Computed values

[PET-MAD-S 1.6 (machine-learned potential)] rock-salt CsF, biaxially strained by +1.5% in the (001) plane: strain-induced change in total energy = 2.025 meV/atom, half-trace of the in-plane stress tensor (compression negative) = 0.754 GPa